Computed values

GGA-PBE gives CdZn₂Se₃ [#156] a lattice parameter a of 4.149 Å and a lattice parameter c of 10.24 Å. AM05 gives a neutral Th vacancy in Th2N2Se [I4/mmm] (25-atom cell) (remark: doubtful: the moment doesn't fit the electron count, so bands are partly filled on this k-mesh) a total spin moment per cell of 3.338 μ_B and a maximum atom-resolved spin moment of 0.350 μ_B.